OFR2 gives Mg2Al in Cmcm a relative energy E_rel (reference: C2/c structure) of 1.69 meV/atom.
WC gives NaBiTi2O6 in C2/m (remark: doubtful: it includes the strain energy of another functional's geometry) a relative energy E_rel (reference: C2/c structure) of -5.72 meV/atom.
r²SCAN+D3(BJ) gives KAlTe2 in P4_2/m (remark: doubtful: it includes the strain energy of another functional's geometry) a relative energy E_rel (reference: C2/c structure) of 76.00 meV/atom.